First-principles data

intermetallic Sr₃In₄Pb (Cmcm), negative charge carriers (e⁻)
functional: r²SCAN+SOC
remark: The undoped crystal's own electrons and holes change the coefficient by 10 μV/K or more up to 10²¹ per cm³ at 300 K, up to 10²¹ at 600 K and up to 10²¹ at 900 K, and the second set's often at heavier doping and lower temperature too. Those values, of which some even have their sign reversed, hang on the overlap, and on giving electrons and holes the same relaxation time. r2SCAN can close a real gap. HSE06 gives these bands no gap
Seebeck coefficient α for a doping density of 1e+18/cm³ at 600 K: 3 μV K⁻¹
Seebeck coefficient α for a doping density of 1e+19/cm³ at 600 K: 3 μV K⁻¹
Seebeck coefficient α for a doping density of 1e+20/cm³ at 600 K: 1 μV K⁻¹
Seebeck coefficient α for a doping density of 1e+21/cm³ at 600 K: -18 μV K⁻¹